Simulation summary

compound; system; theory; lowest Wiberg bond order from Bi to ammonia; highest Wiberg bond order from Bi to ammonia; lowest Wiberg index between bismuth and an aqua ligand; highest WBI among the Bi–H2O bonds
[Bi(NH3)5(H2O)2]³⁺ in aqueous solution; distorted pentagonal bipyramidal, singlet; ωB97M-V/SMD//B3LYP-D4 with no outer waters; 0.33; 0.46; 0.09; 0.11